compound, system, functional, remark, net growth per cycle (GPC) of Rh at 300 °C [atoms/nm²]
Rh thermal ALD process [RhCl(PF₃)₂]2/N₂O on Rh(111), "doses: 10 Pa for 2 s then 100 Pa for 10 s, with 5 s purges", a mean-field microkinetic model on r²SCAN+rVV10//rev-vdW-DF2 (worse than guessing on published processes), "this model missed its lab check; the slab's lower magnetic state isn't used; no growth of Rh, with solid RhO2 favoured; that may be false, as this functional puts deposition too far uphill", 0.00